First-principles data

Q: What does DFT-PBEsol give for ordered In0.8Al0.2Sb (No. 160)?
A: The volume is 33 Å³ per atom.

Task: estimate the PET-OMat-S (machine-learned potential) result for Y2Ir3Ga (No. 166) (remark: without LO-TO splitting).
Answer: highest zone-center phonon frequency 267 cm⁻¹